DFT results

HSE run on silver rubidium potassium chloride (AgRbK2Cl4) (#10) finished: mean distance from the Ag site to its 6 nearest neighbours = 3.077 Å